First-principles data

With LDA, we obtain for the layered Ruddlesden-Popper perovskite Ca5Ti4O13 (stress-free crystal, space group 36 (Cmc21), undistorted RP cell directions, a no longer than b) (remark: not checked against measurements) a mean metal–anion–metal bridging angle between octahedra of 153.8 degrees and a largest cell-angle deviation Δθ_max from 90° of 1.0 degrees.